At the HSE06 level, YBi3Se6 (R-3, rhombohedral) (remark: with a gap too narrow to bar tunnelling) shows a drain-induced barrier lowering of the n-type transistor of 199 mV/V and a subthreshold swing of the n-type transistor of 90 mV per decade.